Calculated properties

1. α-cristobalite SiO2(101) with 4.9 single silanols per nm², band of the twist of SiH2 bonded to two O (one mode per cell) at the reacting site after the step O-SiH2I* + H2O → O-SiH2(OH)* + HI (earlier: SiH2I2 binds at O-H and loses I as HI), 1.6 nm² cell: PBEsol (remark: not checked against measurements; the product may have lower forms) out-of-plane IR intensity per cell 3.9 km/mol